Cs2PtF4Cl2 (I4/mmm), uniaxial ε_[001] = +2%, ε⊥ = 0 by PBEsol → lowest zone-center optical phonon frequency (negative if imaginary) 13.51 cm⁻¹, one-third of the trace of the high-frequency dielectric tensor 2.733, long-wavelength refractive index n∞ averaged over polarisation directions 1.653, extraordinary minus ordinary refractive index 0.123
B5P3AsSb (R3m), [1-100]–[0001] shear strain: +5.4% by PBEsol → lowest zone-center optical phonon frequency (negative if imaginary) 84.05 cm⁻¹
Ir4GeSi (P4/mmm) by r2SCAN+rVV10 → calculated bandgap 0.00 eV
BeAg2GeTe3Se (P1), biaxial ε∥ = +3%, (001) plane by DD-RSH-CAM → calculated direct band gap 1.355 eV
Sn2Si3C4Ge (R3m), at a pressure of 3 GPa by PBEsol (remark: without LO-TO splitting) → highest optical phonon frequency at Γ 828 cm⁻¹
Zn2PBr (I-42d) by RS-DDH → calculated direct band gap 3.049 eV
Mn2Bi (P4/nmm) by HSE06 (remark: not the ground state; doubtful) → elastic modulus C44 13.24 GPa, Poisson's ratio from the Hill-averaged bulk and shear moduli 0.313, isotropic aggregate VP 3.229 km/s, speed of sound (shear waves, polycrystal) 1.683 km/s, elastic Debye temperature θD 199.3 K
Mo2RuCu (Fm-3m) by HSE06 → calculated bandgap 0.00 eV